First-principles data

According to transition-state theory on optB88-vdW//r²SCAN+rVV10, bis(acetylacetonato)dioxomolybdenum adsorbed on a full inhibitor layer of aniline (bound by aniline → C6H6N* + ½ H2; 4.5 per nm²) on bare (100) face of TiN (10 Pa gas pressure, 1.78 nm² cell) (remark: not checked against measurements; its electronic state is in doubt; with estimated vibrations) has a lg θ_eq for molecular adsorption at 250 °C, with no reactions considered of -7.3.

According to transition-state theory on optB88-vdW//r²SCAN+rVV10, the reaction MoO2Cl2 → MoO2Cl* + Cl* at a full inhibitor layer of aniline (bound by aniline → C6H6N* + ½ H2; 3.9 per nm²) on bare cubic TaN(100), distorted (1.54 nm² cell, gas at 10 Pa) (remark: not checked against measurements; a surface atom is drawn up, over an unknown barrier; from a constrained structure, not a true saddle; its electronic state is in doubt; the adsorbed precursor is ionized, so this holds only at about one per cell; the ideal slab's distortion is peculiar to this cell; the top may be a constrained point on the way into the layer; with estimated vibrations) has a log10 of the forward rate constant from the adsorbed state (s⁻¹) at 400 °C of 5.5.